Within r²SCAN on r²SCAN+rVV10 geometries, a C atom (bonded to 3 H and C) of intact adsorbed HNEtMe on amorphous HfO₂ with a surface OH density of 6.7 nm⁻² (0.84 nm⁻² coverage) (remark: one small patch, and a learned potential made the glass) is found to have an initial-state Bader charge of C (no core hole) of 0.12 e, a final-state Bader charge of C, including the core-hole charge of -1.08 e and an increase in the adsorbate's Bader electron population with the core hole (an overestimate of the charge transfer) of 0.09.
Within r²SCAN on r²SCAN+rVV10 geometries, a C atom (in C9H24N3O3Zr; bonded to 2 H, N and C; one of 2 alike) of the adsorbed product of the step O-Zr(NEtMe)3* + O3 → O-Zr(NEtMe)2(NMeCHMe-OOOH)* (earlier: Zr(NEtMe)4 binds at O-H and loses NEtMe as HNEtMe) on silanol-terminated SiO₂ (α-cristobalite, (101) face) with 4.9 single ≡Si–OH sites per nm² (0.61 nm⁻² coverage) (remark: the product may have lower forms) is found to have an initial-state Bader charge of C (no core hole) of 0.39 e, a final-state Bader charge of C, including the core-hole charge of -0.73 e, an increase in the adsorbate's Bader electron population with the core hole (an overestimate of the charge transfer) of 0.08 and a max–min spread in initial-state C 1s chemical shifts among like atoms of 0.12 eV.
A C atom (bonded to H and 2 C, and to 2 Mo of the surface) of intact adsorbed 2,2,6,6-tetramethyl-3,5-heptanedione (enol) on clean Mo(110) (0.65 nm⁻² coverage) was studied in r²SCAN on r²SCAN+rVV10 geometries, where its initial-state Bader charge of C (no core hole) equals -0.24 e, its final-state Bader charge of C, including the core-hole charge equals -1.23 e and its increase in the adsorbate's Bader electron population with the core hole (an overestimate of the charge transfer) equals 0.81.
The Ti_Si-Oᵢ associate in 4H-silicon carbide (4H, q = 0, C site (4 × Si at 1.88–1.90 Å) + Si site (4 × C at 1.88–1.89 Å)) was studied in r2SCAN, where its C Bader charge (one atom, 1.5 Å from the defect center) equals -1.24 e, its avg. Bader charge (2 C sites, 2.3 Å from defect center) equals -2.51 e, its Si Bader charge (one atom, 2.5 Å from the defect center) equals 2.84 e, its C Bader charge (one atom, 2.7 Å from the defect center) equals -2.72 e, its C Bader charge (one atom, 2.8 Å from the defect center) equals -2.55 e and its avg. Bader charge (2 Si sites, 2.8 Å from defect center) equals 2.75 e.